DFT results

When BeAgVO4 (#82) is calculated with PBEsol (remark: without LO-TO splitting), the top zone-centre optical mode is 875 cm-1.

When HfZrGe2As2 (P4mm) is calculated with HSE06, the mean atomic volume is 18.5 Å³/atom.

We ran r2SCAN on Cs2Rb2OI2 (#139) and found that its average high-frequency dielectric constant is 2.820 and its static refractive index n(0) averaged over directions is 1.679.

When CoPt2 (#12) is calculated with HSE06, the magnetization M is 0.98 μ_B/atom.